## bond scission of adsorbed MoO2I2 that gives MoOI2* and O* on molybdenum (111)
harmonic transition-state theory on r²SCAN+rVV10//rev-vdW-DF2 results
remark: the same calculation in rev-vdW-DF2 missed its lab check on barriers; a bond is so stretched that an adsorbate may be little more than its pieces; a lower minimum than the products' lies just after the saddle; it probably has a faster way to split
log10 of the reverse rate coefficient in s⁻¹ per surface site at 300 °C, for unit coverages of the reacting species: 7.7

## H2O(a) + Br(a) → HBr(a) + OH(a) reaction on the Si-terminated (10-11) slab of hexagonal MoSi2
harmonic transition-state theory on rev-vdW-DF2 results
remark: this method missed its lab check on barriers
log10 of the reverse rate coefficient in s⁻¹ per surface site at 300 °C, for unit coverages of the reacting species: 10.7